alpha-quartz SiO2 [P3221], Hf on Si's site next to interstitial H, charge -1; DFT (r2SCAN); Bader charge on a single O atom at 2.8 Å from the defect centre -1.62 e; Bader charge on a single Si atom at 3.0 Å from the defect centre 3.21 e; Bader charge on a single O atom at 3.0 Å from the defect centre -1.62 e; Bader charge on a single O atom at 3.2 Å from the defect centre -1.62 e; Bader charge on a single Si atom at 3.5 Å from the defect centre 3.23 e; Bader charge on a single O atom at 3.5 Å from the defect centre -1.62 e
a-Al2O3 functionalized with OH at 7.2 groups/nm², surface O atom (bonded to H and 2 Al; donating an H bond to O; 2.4 Å below the adsorbate-free surface's top heavy atom) beside adsorbed atomic O, 0.90 nm⁻² coverage; r2SCAN on r2SCAN+rVV10 geometries (remark: one small patch, and a learned potential made the glass; the surface is metastable, as it has a lower form; at best metastable, as a reacted form is lower; a bond of the surface opens); Q_Bader of O (ground state) -1.55 e; Bader charge of O with the core hole (hole charge included) -0.88 e
m-HfO2, bismuth atom occupying a hafnium lattice site, defect charge of +1; DFT (r2SCAN); average partial charge from Bader analysis of 3 oxygen atoms 2.1 Å away from the defect center -1.22 e; q_Bader(O) at 2.2 Å from the defect centre (mean of 2 atoms, lower-valued of 2 distinct sets there) -1.28 e; partial charge q from Bader analysis of one O atom 2.2 Å away from the defect center, the higher in signed value of 2 types there -1.23 e; Bader charge on a single O atom at 2.3 Å from the defect centre -1.30 e; Bader charge on a single Hf atom at 3.4 Å from the defect centre 2.65 e; average partial charge from Bader analysis of 5 hafnium atoms 3.5 Å away from the defect center 2.65 e